DFT results

formula, space group, functional, result
Mg3La3CuAu2Zn3, #44, r²SCAN, volume 22.0 Å³/atom
La2Rh2Ag, P2/m, HSE, volume 23.7 Å³/atom
hafnium zirconium arsenide (Hf2Zr2As), #164, r2SCAN+rVV10, formation energy -0.34 eV/atom
sodium magnesium antimonide (NaMgSb), #216, LDA, mean electron effective mass 0.10 m_e